First-principles data

PET-OMat-S (machine-learned potential) gives RuCoNiSi6 [P3m1] a bulk modulus of 151 GPa.
In experiments on unstrained Ti2AlN (MAX phase, P63/mmc), the band gap is 0 eV (a metal, no gap). PBE gives H-phase Ti2AlN (-1% isotropic strain within the (10-10) plane) a calculated band gap of 0.00 eV.
PBEsol gives Mn3Ag2Cu5 [P4/mmm] (on the lattice of Mn3Ag2Zn5) a density of states within about 0.2 eV of the Fermi level of 0.622 states/eV per atom, a spin polarisation near the Fermi level of -55.73 % and a largest spin moment on one atom of 3.375 μB.
PBE+D3(BJ) predicts that MoReSn2S8 [P3m1] (-1.5% biaxial strain in the (0001) plane) has a calculated band gap of 0.00 eV.